formula; space group; functional; electronic density of states near the Fermi level (within about 0.2 eV) [states/eV per atom]
Ti2PbBaS6; P4/mmm, no. 123; DFT (LDA); 0.292